Calculated properties

Formula  Symmetry  Functional  Result
Mg₃RuRh₂Sn₃  P6̄2m  r2SCAN+D3(BJ)-ATM  energy of formation -0.4 eV/atom
Fe₅Co  P1̄  SevenNet-0 (machine-learned potential)  volume 11 Å³/atom